Calculated properties

| Formula | Space group | System | Functional | Remark | Result |
|---|---|---|---|---|---|
| amorphous InGaZnO4 surface with OH at an areal density of 6.9 nm⁻² | - | surface Zn atom (bonded to 5 O; 1.3 Å below the adsorbate-free surface's top heavy atom) beside the adsorbed product of the step O-H* + O-GaMe2* → (O)2GaMe* + CH4 (earlier: GaMe3 binds at O-H and loses Me as CH4), 0.86 nm⁻² coverage | HSE06 ΔSCF on r2SCAN+rVV10 geometries | its lab check passed, but had no case like this; one small patch, and a learned potential made the glass; the surface is metastable, as it has a lower form; its calibration, in a metal, may not carry over; the product may have lower forms | core-level Zn 2p3/2 binding energy (from the vacuum level of the adsorbate-free surface, calibrated to one measured line) 1026.18 eV |
| gas-phase dissociation P(OEt) → P + OEt | - | - | PBE0-D3(BJ)//ωB97X-D3(BJ) | not checked against measurements; a structure keeps a stray imaginary mode | bond dissociation energy at 0 K 3.21 eV |
| otherwise H-covered Si(001)-(2×1) with SB steps (rebonded) | - | reaction SiH2Cl* + H* → SiH2* + HCl(g) (elimination from an adsorbed fragment; the group's Cl leaves with the other site's H, and its Si atom bonds to that site) at two neighbouring rebonded atoms at a step's foot (Si-SiH2Cl and Si-H), periodic surface cell, 4.73 nm² | r2SCAN+rVV10 | - | length of the new Si-Si bond in the product 2.41 Å |
| (110)-oriented copper with a clean surface | - | etch step NF3(g) → F (on 2 Cu) + NF2 (on 2 Cu) (NF3 breaking its N-F bond), 1.08 nm^2 surface supercell | r2SCAN+rVV10 | - | Bader charge of the reacting N atom at the transition state 0.70 e; Bader charge of the reacting F atom at the transition state -0.35 e |
| α-cristobalite SiO2(101) with 4.9 F per nm² | - | etch step (*O)2SiF2 + H2O(g) → (*O)SiF2(OH) + *OH (H2O breaking the Si-O back bond; once the site has reacted with 1 HF), 1.63 nm² cell | r2SCAN+rVV10 | - | change in the cell's outward dipole (with the products adsorbed, from the surface before the step) 0.29 e Å |
| W_Mo-V_S defect pair in a free-standing 2H-MoS2 monolayer | - | - | dielectric-dependent range-separated hybrid r2SCAN | a charge is only barely stable; such values missed their lab check | transition level above valence band (+1/0) 0.09 eV; transition level below conduction band (+1/0) 2.66 eV; transition level relative to the vacuum level (+1/0) -6.57 eV |
| wurtzite AlN alloyed with Ga and La at 16.7% and 16.7% of the cation sites, respectively | - | fully relaxed, single Al32Ga8La8N48 SQS | DFT-PBEsol | the same calculation in r2SCAN+rVV10 missed its lab check | optical permittivity perpendicular to c 5.91; optical permittivity along c 5.97 |
| surface reaction CH2C(CH2)CHO_ads → CH2C(CH2)CO_ads + H_ads on single-crystal Ru(10-11) | - | - | optB88-vdW//rev-vdW-DF2 | the same calculation in rev-vdW-DF2 missed its lab check | activation barrier from the adsorbed reactant 0.50 eV |
| clean (110) facet of Mo | - | MoCl5 adsorbed on a full inhibitor layer of butanethiol (bound by BuSH → C4H9S* + ½ H2; 5.9 per nm²), A = 1.54 nm², P = 10 Pa | transition-state theory on optB88-vdW//r2SCAN+rVV10 | not checked against measurements; each molecule is taken to wait as the bound ion; it binds more strongly between the inhibitors; the adsorbed precursor is ionized, so this holds only at about one per cell; with estimated vibrations | log10 of the equilibrium fractional coverage by the intact molecule, ignoring reactions (400 °C) -2.4 |
| amorphous Ga-Zn oxide (Ga:Zn = 5:1) | - | O atom (bonded to 3 Ga; 3.50 Å from the defect) at interstitial H (charge +1; as a hydroxyl; nearest metals Zn at 2.4 Å, Ga at 2.6 Å, Ga at 2.6 Å, Zn at 2.8 Å and Zn at 2.8 Å) | HSE06 on r2SCAN geometries | such values missed their lab check; a learned potential made the glass | quadrupole coupling C_Q of ¹⁷O 5.01 MHz |
| hydroxylated HfO2 (monoclinic) (-111), 2.3 terminal + 2.3 bridging OH/nm^2 | - | reaction O-H* + (O)2Hf(NEtMe)2* → (O)3Hf(NEtMe)* + HNEtMe (later ligand exchange; following O-H* + Hf(NEtMe)4 → O-Hf(NEtMe)3* + HNEtMe and then O-H* + O-Hf(NEtMe)3* → (O)2Hf(NEtMe)2* + HNEtMe; the grafted Hf is bonded to three O of the surface), periodic surface cell, 1.31 nm² | r2SCAN+rVV10 | this method missed its lab check on barriers; a lower path may exist | activation barrier 1.18 eV; reverse barrier (from the adsorbed products) 0.47 eV; overall barrier (largest rise from any state to a later one, desorption included) 2.48 eV |
| SiH2I2(ads) → SiHI2(ads) + H(ads) on Si-terminated CoSi2(111) | - | - | RPBE//rev-vdW-DF2 | not checked against measurements | reaction energy (each species adsorbed separately) -0.93 eV |
| metathesis reaction MoO2Cl2 + Si2H6 → MoH(O)2Cl + SiH3SiH2Cl in the gas phase | - | - | transition-state theory with Eckart tunneling on ωB97M-V//ωB97X-D3(BJ) | not checked against measurements | log10 of the reaction probability per collision (100 °C, high-pressure limit) -20.2; log10 of the reaction probability per collision (200 °C, high-pressure limit) -17.0; log10 of the reaction probability per collision (300 °C, high-pressure limit) -14.9; log10 of the reaction probability per collision (400 °C, high-pressure limit) -13.4 |
| a bilayer of MoSSe (Se-Mo-S from the bottom) on WSe2 in AbA BaB stacking | - | sites lettered from the bottom, anions in capitals, strained to a common lattice | optB86b-vdW | not checked against measurements | computed band gap 1.28 eV |
| monoanion [Cu(CH2N5)2]⁻ in water solution | - | linear, singlet, ligand bound by 2 ring N; ligand, in any protonation state: 5-aminotetrazolate | ωB97M-V/SMD//B3LYP-D4 with 12 explicit outer waters | - | total intrinsic atomic orbital charge on the outer waters -0.43 e |
| wurtzite BeO with Zn on 33.3% of the cation sites | - | stress-free, one quasi-random Be32Zn16O48 cell | r2SCAN+rVV10 | - | mean Bader charge of Be 1.76 e; mean Bader charge of Zn 1.29 e; mean Bader charge of O -1.60 e |
| chlorine incorporated in place of oxygen in an amorphous In-Ga-O network (In-to-Ga ratio of 1 to 5) | - | O site, originally CN = 3 with r(O–Ga) = 1.87, 1.91, 1.92 Å, EC − EF = 0, w.r.t. ½Cl2 and ½O2 | DFT-r2SCAN | a learned potential made the glass; not checked against measurements; one site in one model | formation energy (charge +1) 2.01 eV |
| HfCl2(NH3) + Cl⁺ + 2e⁻ channel in the electron ionization of gas-phase HfCl3(NH3) | - | - | CCSD(T)//ωB97X-D3(BJ) | not checked against measurements | thermochemical threshold energy at 0 K 18.23 eV |
| bare rutile TiO2(110) | - | ordered monolayer of the thiol C18H38S (R-SH → RS* + H*, R = octadecyl, H* on a surface anion) | BEEF-vdW on rev-vdW-DF2 geometries | not checked against measurements; sensitive to the slab's thickness; a small difference, which magnifies errors; at one density or more, protons moved, so the layer isn't quite the equation's product | reaction energy per added molecule (on going from 2.61 to 3.49 per nm², negative if favourable) -1.3 eV |
| bare, unpassivated (110) RuAl | - | Ti atom (in Br3Ti; bonded to 3 Br, and to Ru and 2 Al of the surface) of reacted TiBr4 (split into Br3Ti (on Al and Ru) and Br (on Ru)), 1.00 nm⁻² coverage | r2SCAN+rVV10 | other products may be lower | shortest bond length Ti-Br 2.50 Å; longest bond length Ti-Br 2.54 Å; bond length Ti-Ru (to the surface) 2.13 Å; bond length Ti-Al (to the surface) 3.13 Å; height above the adsorbate-free surface's top heavy atom 2.1 Å |
| aqueous cleavage of the Si-O bond of SiF3-OSO2OH (a cluster model of SiO2 in sulfuric acid) by acid hydrolysis with H3O⁺ | - | 1 M etchant, 3 more waters treated explicitly, associative channel | ωB97M-V/C-PCM//B3LYP-D4 | this method missed its lab check; probably too high, as the hydronium must stay beside the bond | Gibbs energy of the fourth transition state relative to the separated reactants (Si-O breaks, 25 °C) 51.0 kJ/mol; Gibbs energy of the product complex relative to the separated reactants (25 °C) 25.2 kJ/mol |
| fluorinated α-Al2O3(0001) with 15.3 F/nm² | - | reaction Al* + 3 F* + TMEDA(g) → Al vacancy + AlF3(TMEDA)(g) (TMEDA = tetramethylethylenediamine) at a top Al atom (originally bonded to 3 O and 3 F), 1.37 nm^2 surface supercell | HSE06-D3(BJ)//r2SCAN+rVV10 | not checked against measurements | overall reaction energy per atom removed 2.49 eV |
| h-boron nitride | P6_3/mmc, hexagonal | Na incorporated on the B sublattice | r2SCAN+rVV10 | the spin is unsure | unpaired electrons (charge 0) 2; unpaired electrons (charge -1) 1; unpaired electrons (charge -2) 0.0; local moment on the Na atom (charge 0, in its PAW sphere) 0.00 μB; local moment on the Na atom (charge -1, in its PAW sphere) 0.00 μB |
| Ir | Fm-3m | in uniaxial strain normal to (110), lateral lattice held | DFT-PBEsol | past the first instability in r2SCAN | true tensile stress (at 12% tensile strain) 45.7 GPa; true tensile stress (at 15% tensile strain) 48.0 GPa; true tensile stress (at 18% tensile strain) 48.0 GPa; true tensile stress (at 21% tensile strain) 46.7 GPa |